First-principles data

* tetragonal TiTaMo2 [P4/mmm, No. 123], Nb_Ta center, substitution level 1/8: r2SCAN unit-cell parameter a 4.512 Å, c-axis lattice parameter 3.181 Å, average bond length at the dopant site (8 nearest neighbors) 2.751 Å, relative change in volume per atom -0.016 %
* rhombohedral Sc3TlB [R-3m, No. 166]: r2SCAN unit-cell parameter a 6.613 Å, c-axis lattice parameter 8.088 Å
* tetragonal Mg3TaIr4 [P4/mmm, No. 123], Mg_Ta (q = 0) center, 32-atom cell, μi = μi(pure element): PET-OMat-S (machine-learned potential) E_f 1.64 eV
* tetragonal Co2NiAg [P4/mmm, No. 123], Fe_Ni center, substitution level 1/8: PBEsol density of states N(E) averaged over approximately EF ± 0.4 eV 1.267 states/eV per atom, spin polarisation near the Fermi level -75.68 %, total spin moment per cell 34.02 Bohr magnetons, highest spin magnetic moment among all atomic sites 2.720 Bohr magnetons